{"compound": "MgO", "system": "vacancy–N complex (V(Mg)–N(O)), Cs geometry, charge q = +1", "method": "HSE06 at r2SCAN's lattice", "bond length r(N–O) in the defect centre [Å]": 1.290}
{"compound": "m-ZrO2", "system": "Y–N complex (Y(Zr)–N(O)), C1-symmetric defect at the 3-fold O site, q = +1", "method": "PBEsol at r2SCAN's lattice", "bond length r(N–O) in the defect centre [Å]": 1.379}
{"compound": "ordered Hf0.5Zr0.5O2", "space_group": "Pc, No. 7", "system": "Sc–N complex (Sc(Hf)–N(O)), C1-symmetry defect of charge 0 at a 3-fold coordinated oxygen site, polar orthorhombic structure with alternating (001) layers of hafnium and zirconium", "method": "DFT-r2SCAN", "bond length r(N–O) in the defect centre [Å]": 1.520, "total spin moment m_spin [μB]": 0}
{"compound": "rutile GeO2", "space_group": "P42/mnm, No. 136", "system": "vacancy–N complex (V(O)–N(O)), defect charge +4, near-Cs geometry, strictly C1", "method": "RPBE at r2SCAN's lattice", "bond length r(N–O) in the defect centre [Å]": 1.324}